DFT results

We ran r2SCAN+U on Ag1 Br5 Ce1 Cs1 in C2/c, No. 15 and found that its ΔE_f is -1.74 eV atom⁻¹. When Bi1 O4 P1 in Pmn21, No. 31 is calculated with DFT-r2SCAN, the ΔE_f is -2.06 eV atom⁻¹. Measurements on Bi1 O4 P1 (monoclinic, P21/c) find a formation enthalpy of -1173 kJ/mol, or -2.026 eV/atom. We ran DFT-r2SCAN on Pd3Ag2Au6 in C2/m and found that its ΔE_f is -0.12 eV atom⁻¹. When Ra4PbF10 in R-3m is calculated with DFT-r2SCAN, the ΔE_f is -3.76 eV atom⁻¹. We ran DFT-r2SCAN on BaOsGa3 in Pm-3m and found that its ΔE_f is -0.47 eV atom⁻¹. We ran DFT-r2SCAN on MgCu5Zn2 in Immm and found that its ΔE_f is -0.03 eV atom⁻¹. We ran DFT-r2SCAN on Ba2 Ca1 O6 W1 in R-3, No. 148 and found that its ΔE_f is -3.07 eV atom⁻¹. We ran r2SCAN+rVV10 on As4 Ba3 Ta1 in Pnma, No. 62 and found that its ΔE_f is -1.14 eV atom⁻¹.